DFT results

DFT (r2SCAN) predicts that Al on Zr's site next to interstitial H in HfZrO4 (Pc) (polar orthorhombic phase, Hf and Zr in alternate (001) planes, charge 0) (remark: such values missed their lab check, which had only other elements) has an initial-state shift in Zr 3d core-electron binding energy (ΔCEBE) from its perfect-crystal value, for a single atom 3.2 Å from the defect center of 0.13 eV, an initial-state shift in Hf 4f core-electron binding energy (ΔCEBE) from its perfect-crystal value, for a single atom 3.3 Å from the defect center of 0.18 eV, an initial-state shift in Zr 3d core-electron binding energy (ΔCEBE) from its perfect-crystal value, for a single atom 3.4 Å from the defect center of -0.23 eV, an initial-state shift in Hf 4f core-electron binding energy (ΔCEBE) from its perfect-crystal value, for a single atom 3.4 Å from the defect center of -0.23 eV and an initial-state shift in Hf 4f core-electron binding energy (ΔCEBE) from its perfect-crystal value, for a single atom 4.1 Å from the defect center of -0.08 eV.
DFT (r2SCAN) predicts that the F–Si complex (F_{i}–Si_{Zr}) in monoclinic ZrO2 (P21/c) (in the q = -1 charge state) (remark: such values missed their lab check, which had only other elements) has an initial-state Zr 3d ΔBE referenced to the defect-free host (1 atom, distance to defect center 3.4 Å, algebraic minimum over 2 nonequivalent sites at that distance) of -0.24 eV, a Zr 3d BE shift vs. defect-free bulk in the initial-state approximation (single atom 3.4 Å from the defect centre, higher-valued of 2 environments at this distance) of 0.05 eV, an initial-state shift in Zr 3d core-electron binding energy (ΔCEBE) from its perfect-crystal value, for a single atom 3.5 Å from the defect center of -0.28 eV, an initial-state shift in Zr 3d core-electron binding energy (ΔCEBE) from its perfect-crystal value, for a single atom 3.6 Å from the defect center of -0.25 eV and an initial-state shift in Zr 3d core-electron binding energy (ΔCEBE) from its perfect-crystal value, for a single atom 3.7 Å from the defect center of -0.28 eV.